Computed values

| compound | symmetry | case | theory | remark | result |
|---|---|---|---|---|---|
| wurtzite GaN | P63mc | Al on Ga's site next to a vacancy of Ga, charge -2, spin 1/2, about C1 symmetry, nucleus: N with 4 Ga at 1.95 to 1.97 Å, 2.97 Å from the atom with the most spin | r²SCAN on HSE06 geometries | - | quadrupole coupling eQVzz/h of ¹⁴N -0.09 MHz; net spin on the atom (in its Voronoi cell) 0.036 electrons |
| C2H5* + O* -> C2H4* + OH* on Rh (211) | - | - | RPBE//rev-vdW-DF2 | - | activation barrier from the separately adsorbed reactants 1.35 eV |
| low-density a-InGaZnO4 (ρ = 4.75 g/cm³) | - | O atom (bonded to 2 In and 1 Zn; to 2 In, 1 Ga and 1 Zn without the defect; 2.52 Å from the defect) at an O vacancy (charge +2; the missing O was bonded to 2 In and 2 Zn; nearest metals Zn at 1.9 Å, Zn at 2.3 Å, In at 2.3 Å, In at 3.0 Å and Zn at 3.3 Å) | DFT-r2SCAN | not checked against measurements; a learned potential made the glass; the structure isn't a minimum in HSE06; includes a lasting rearrangement of the glass; without the cell's charged background, about 0.2 eV higher per unit of positive charge; with the core hole its sign may differ | initial-state O 1s binding-energy shift (relative to its element's mean in the defect-free film) -0.06 eV; initial-state O 1s binding-energy shift (relative to the same atom without the defect) -0.02 eV |
| amorphous multicomponent oxide with In, Ga and Zn cations in a mole ratio of 2:2:1 | - | In atom (bonded to 5 O at 2.04 to 2.42 Å), pristine structure from quench run 5 | LAK on r²SCAN geometries | such values missed their lab check, which had only other elements; a learned potential made the glass | quadrupole coupling C_Q of ¹¹⁵In -338 MHz |
| gas-phase reaction cyclo[CH2CH2CH2CH2CH2CH2CHCH] → cyclo[CH2CH2CH2CH2CHCHCHCH] + H2 | - | - | RPBE//PBE0-D3(BJ) | not checked against measurements | reaction enthalpy at 298 K 67.9 kJ/mol |
| amorphous In-Ga oxide (In:Ga = 3:1) | - | O atom (bonded to 2 In and 1 Ga; 3.64 Å from the defect) at an O vacancy holding two H (charge 0; as two H on metals; the missing O was bonded to 3 In; nearest metals In at 1.9 Å, In at 2.1 Å, In at 2.1 Å, In at 3.7 Å and In at 3.7 Å) | HSE06 on r²SCAN geometries | such values missed their lab check; a learned potential made the glass | quadrupole coupling C_Q of ¹⁷O 5.47 MHz |
| gaseous NClBr | - | name: bromochloronitrogen | B2GP-PLYP-D3(BJ)//ωB97X-D3(BJ) | not checked against measurements | vertical ionization energy 9.86 eV; adiabatic ionization energy 9.73 eV; vertical electron affinity 1.70 eV; adiabatic electron affinity (the anion is in loosely held pieces) 2.29 eV; anion vertical detachment energy (the anion is in loosely held pieces) 3.67 eV |
| aqueous-phase reaction of HF and CH3COOH with the silicon cluster model Si(SiH3)F2-SiH3 that breaks the Si–Si bond | - | reactants plus 3 explicit H2O, preformed etchant complex conc. 1 M, associative mechanism | ωB97M-V/C-PCM//B3LYP-D4 | this method missed its lab check | Gibbs energy of the reactant complex relative to the separated reactants (25 °C) 23.9 kJ/mol; Gibbs energy of the first transition state relative to the separated reactants (Si-F forms and 2 H transfers, 25 °C) 34.5 kJ/mol; Gibbs energy of the first intermediate relative to the separated reactants (adduct, 25 °C) 22.2 kJ/mol; Gibbs energy of the second intermediate relative to the separated reactants (with the bond broken and a new group on the center, 25 °C) 86.8 kJ/mol; Gibbs energy of the product complex relative to the separated reactants (25 °C) -100.6 kJ/mol |
| amorphous Ga-Zn oxide (Ga:Zn = 1:5) | - | Zn atom (bonded to 3 O; to 4 O without the defect; 2.76 Å from the defect) at an O vacancy holding two H (charge +2; as one H on metal and a hydroxyl; the missing O was bonded to 4 Zn; nearest metals Zn at 2.1 Å, Zn at 2.2 Å, Zn at 2.3 Å, Zn at 2.8 Å and Zn at 3.7 Å) | LAK on r²SCAN geometries | such values missed their lab check; a learned potential made the glass | quadrupole coupling C_Q of ⁶⁷Zn 58.1 MHz |
| B4 ZnO | - | Ga-vacancy pair (Ga_Zn–V_Zn), net charge +1, S = 1 spin state, roughly Cs-symmetric | DFT-HSE06 | - | net spin on all the Ga atoms 0.00 electrons; net spin on all the O atoms 1.96 electrons; net spin on all the Zn atoms 0.04 electrons |
| Ta2N | P-31m | Ru migration by the vacancy mechanism, on Ta's site, paired with a vacancy of Ta, rich limits set by the pure elements or spontaneous vacancies, ignoring other compounds | optB86b-vdW on r²SCAN geometries | the same calculation in r2SCAN missed its lab check; diffusion in real samples may be far faster | activation energy of diffusion with equilibrium vacancies (Ta-rich) 5.42 eV; activation energy of diffusion with equilibrium vacancies (N-rich) 3.87 eV |
| CoSi2 | Fm-3m | C1 (fluorite) structure, fully relaxed tensile deformation in the [210] direction | RPBE | - | true tensile stress (at 1% tensile strain) 1.49 GPa; true tensile stress (at 2.5% tensile strain) 3.65 GPa; true tensile stress (at 5% tensile strain) 6.96 GPa; true tensile stress (at 7.5% tensile strain) 9.95 GPa; true tensile stress (at 10% tensile strain) 12.6 GPa |
| Cu(110) + 16.7 S/nm² (adsorbed on the bare surface) | - | simulation cell with a 0.72 nm² cross-section parallel to the surface | r²SCAN+rVV10 | a rebuilt layer, which a real surface needn't reach; this method missed its lab check on level shifts | work function 5.37 eV; change in work function from the unmodified surface 0.83 eV |
| non-crystalline SiO2 with 4.1 surface OH groups per square nanometer | - | reaction [C4H11O2Si]* + Ru(tmm)(CO)3 → [C4H11O2Si]Ru(tmm)(CO)2* + CO (Ru(tmm)(CO)3 = tricarbonyl(trimethylenemethane)ruthenium) at a full inhibitor layer of butyltrihydroxysilane (bound by Si(nBu)(OH)3 + H* → SiC4H11O2* + H2O; 2.8 per nm²), cell footprint 1.45 nm² | r²SCAN+rVV10 | not checked against measurements; an unconfirmed saddle; one patch of a glass that a learned potential made; the slab has a lower form | transition-state energy (relative to the separated reactants) 1.05 eV; activation barrier (from the adsorbed state) 1.73 eV |
| amorphous indium-gallium oxide (1:5 In:Ga) | - | In atom (neighbours O at 2.09, 2.12, 2.17 and 2.44 Å; nearest metal Ga at 2.96 Å; 4.09 Å from the defect) with the most spin in its sphere at an O vacancy holding one H (charge 0; as H on metal; the missing O was bonded to 3 Ga; nearest metals Ga at 1.8 Å, Ga at 1.9 Å, Ga at 2.2 Å, Ga at 3.3 Å and In at 3.9 Å) | HSE06 on r²SCAN geometries | not checked against measurements; a learned potential made the glass; the structure isn't a minimum in HSE06; this method's Ga and In couplings were 30 to 70% too small in two measured radicals; the isotropic part lacks core polarization; this form is never the stable one in HSE06 | isotropic ¹¹⁵In hyperfine coupling 5657 MHz; principal ¹¹⁵In hyperfine value (smallest in size) 5566 MHz; principal ¹¹⁵In hyperfine value (middle in size) 5569 MHz; principal ¹¹⁵In hyperfine value (largest in size) 5836 MHz |
| tetragonal ZrO2 in P42/nmc with Gd at 3.12% and Sc at 3.12% of the cation sites and O vacancies at 1.56% of the O sites for charge neutrality | - | fully relaxed, single Zr30GdScO63 SQS | DFT (LDA) | not checked against measurements; 4f levels left out | calculated band gap (counting any defect levels) 3.88 eV |
| SiHI3* decomposition to SiI3* + H* on the Si termination of C49-TiSi2(021) in the a < c < b cell setting | - | - | rev-vdW-DF2 | - | Si-H distance in the transition state (breaking bond) 1.57 Å; magnitude of the transition state's imaginary frequency (rigid slab) 135 cm-1; net Bader charge on the adsorbate in the transition state -0.16 e; zero-point correction to the forward barrier -0.03 eV |
| hydroxylated monoclinic HfO2(-111) surface (2.3 terminal OH/nm², 2.3 bridging OH/nm²) | - | C atom (bonded to H and 2 N) of intact adsorbed imidazole, coverage = 0.76/nm2 | PBEsol ΔSCF on r²SCAN+rVV10 geometries | not checked against measurements | core-level C 1s binding-energy shift (relative to C bonded to H and 2 N in gaseous imidazole) 0.24 eV |
| Be-doped rocksalt Al0.67Sc0.33N with 18.8% cation substitution and charge-compensating vacancies on 6.25% of the nitrogen sites | - | fully relaxed, single Al23Sc16Be9N45 SQS | r²SCAN+rVV10 | not checked against measurements | lattice constant a 4.225 Å |
| amorphous Al2O3 with 7.2 OH per nm² | - | reaction C6H6N* + H* → aniline at a full inhibitor layer of aniline (bound by aniline + OH* → C6H6N* + H2O; 4.5 per nm²), 1.11 nm² cell | transition-state theory on rev-vdW-DF2//r²SCAN+rVV10 | r2SCAN+rVV10 missed its lab check on layers' densities and losses; one patch of a glass that a learned potential made; the loss may only thin the layer; the slab has a lower form | log10 of the net rate per site in s⁻¹, ignoring competing reactions (150 °C) 2.2; log10 of the net rate per site in s⁻¹, ignoring competing reactions (250 °C) 5.4; log10 of the net rate per site in s⁻¹, ignoring competing reactions (350 °C) 7.5; log10 of the net rate per site in s⁻¹, ignoring competing reactions (450 °C) 9.1 |
| amorphous multicomponent oxide with In, Ga and Zn cations in a mole ratio of 2:1:3 | - | O atom (bonded to 1 In and 3 Zn; 3.16 Å from the defect) at an O vacancy (charge +2; the missing O was bonded to 1 In, 1 Ga and 2 Zn; nearest metals Zn at 1.8 Å, In at 2.1 Å, Zn at 2.5 Å, Ga at 2.7 Å and Zn at 3.1 Å) | DFT-r2SCAN | not checked against measurements; a learned potential made the glass; includes a lasting rearrangement of the glass; without the cell's charged background, about 0.2 eV higher per unit of positive charge; with the core hole its sign may differ | initial-state O 1s binding-energy shift (relative to its element's mean in the defect-free film) -0.06 eV; initial-state O 1s binding-energy shift (relative to the same atom without the defect) 0.40 eV |
| diamond cubic Si | Fd-3m | substitutional Fe atom, minimum-energy configuration at every charge state | DFT-HSE06 | - | change in formation energy at a hydrostatic volume change of -1.5% (charge -1, Fermi level at the valence band top) 28 meV; change in formation energy at a hydrostatic volume change of +1.5% (charge -1, Fermi level at the valence band top) -31 meV; change in formation energy at -2% biaxial strain in the (001) plane in the most favourable orientation (charge -1, Fermi level at the valence band top) -75 meV; change in formation energy at +2% biaxial strain in the (001) plane in the most favourable orientation (charge -1, Fermi level at the valence band top) -240 meV; change in formation energy at -1% strain under uniaxial stress along [110] in the most favourable orientation (charge -1, Fermi level at the valence band top) -67 meV; change in formation energy at +1% strain under uniaxial stress along [110] in the most favourable orientation (charge -1, Fermi level at the valence band top) -55 meV |
| reaction cyclo[CH2CHCHCHCHCH]* → C6H6* + H* on Mo/N-terminated β-Mo2N(001) | - | - | r²SCAN+rVV10//rev-vdW-DF2 | not checked against measurements | reaction energy (each species adsorbed separately) -0.68 eV |
| amorphous multicomponent oxide with In, Ga and Zn cations in a mole ratio of 4:2:3 | - | In atom (bonded to 5 O; 2.69 Å from the defect) at interstitial H (charge -1; as a hydroxyl; nearest metals Zn at 2.3 Å, Zn at 2.3 Å, Zn at 2.5 Å, In at 2.7 Å and In at 3.1 Å) | HSE06 on r²SCAN geometries | such values missed their lab check, which had only other elements; a learned potential made the glass; it may ionize in a larger cell; metals trap two of the electrons, and in HSE06 such forms are almost never as stable as charge +1 | quadrupole coupling C_Q of ¹¹⁵In 210 MHz |
| B1 MgO | - | Mn-for-Mg substitution, minimum-energy configuration at every charge state | DFT-HSE06 | the supercell may bias an open shell's anisotropy; not checked against measurements | slope of the formation energy with tensile biaxial strain in the (001) plane (charge +1, Fermi level at the valence band top, minimum over orientations) -39 meV/%; slope of the formation energy with tensile biaxial strain in the (001) plane (charge +1, Fermi level at the valence band top, maximum over orientations) 53 meV/%; slope of the formation energy with tensile strain under uniaxial stress along [110] (charge +1, Fermi level at the valence band top, minimum over orientations) -19 meV/%; slope of the formation energy with tensile strain under uniaxial stress along [110] (charge +1, Fermi level at the valence band top, maximum over orientations) 25 meV/% |
| CuAl | C2/m | Al antisite on the Cu site, Wyckoff position 2a of Cu, monoclinic cell with β = 125° | r²SCAN + defect scattering theory | not checked against measurements | residual resistivity in the dilute limit (averaged over directions) 3.00 μΩ cm per at.%; residual resistivity in the dilute limit (along a) 3.42 μΩ cm per at.%; residual resistivity in the dilute limit (along b) 2.35 μΩ cm per at.%; residual resistivity in the dilute limit (along c) 2.73 μΩ cm per at.% |
| gas-phase dissociation AsEt → As + C2H5 | - | - | ωB97M-V//ωB97X-D3(BJ) | not checked against measurements | bond dissociation energy at 0 K 2.26 eV |
| zinc-blende GaAs | F-43m | La on Ga's site, neutral, La relaxed off the site | PBEsol (partly with r²SCAN force constants) + T-matrix and Boltzmann transport | the same calculation in r2SCAN missed its lab check; from a small supercell, whose images affect the defect strongly | threshold defect concentration (lowering the lattice thermal conductivity at 300 K by 10%) 3.2e+18 cm⁻³; threshold defect concentration (lowering the lattice thermal conductivity at 300 K by 50%) 6.4e+19 cm⁻³ |
| P21/c ZrO2 with 6.25% of the cations replaced by Gd, charge-balanced by O vacancies at 1.56% site concentration | - | film constrained in plane to the (001) net of the polar phase, biaxially strained by -1%, own lowest-energy orientation, alloy modeled by one Zr30Gd2O63 SQS | r²SCAN+rVV10 | not checked against measurements | energy relative to the polar Pca21 film -9.6 meV per formula unit |
| 6-atom Cu cluster on the β-Si3N4(10-10) surface terminated by 4.5 NH2 and 4.5 NH per nm² | - | adsorbed without reacting with the surface | r²SCAN+rVV10 | this method missed its lab check; may include a change of the surface itself | energy of the heaped or upright form less the flat-lying form -0.33 eV |
| amorphous multicomponent oxide with In, Ga and Zn cations in a mole ratio of 1:1:2 | - | O atom (neighbours Zn at 1.94 Å (which has 4 O), Ga at 1.98 Å (4 O), In at 2.24 Å (5 O), In at 2.32 Å (6 O); 2.32 Å from the defect) at an O vacancy (charge +2; the missing O was bonded to 2 Ga and 1 Zn; nearest metals Ga at 2.1 Å, Zn at 2.4 Å, Zn at 3.1 Å, Ga at 3.2 Å and Zn at 3.5 Å), broadening of 1 eV, energy axis shifted so the ZnO peak matches experiment | r²SCAN with half a core hole | such values missed their lab check; a learned potential made the glass | onset of the O K-edge absorption (where the cross-section reaches 0.25 Mb) 532.05 eV; centroid of the O K-edge absorption (over 528 to 548 eV) 538.48 eV; peak energy of the O K-edge absorption (1st of 2 peaks) 533.7 eV; peak energy of the O K-edge absorption (2nd of 2 peaks) 539.7 eV |
| a 5-layer stack of MoSe2 in AbA BcB CaC AbA BcB stacking | - | sites lettered from the bottom, anions in capitals | r²SCAN+rVV10 | - | lattice constant (fixed at the lone layer's) 3.302 Å; electrostatic potential step (vacuum above minus below) -197.7 mV; out-of-plane 2D polarization (positive upward) -1.750 pC/m |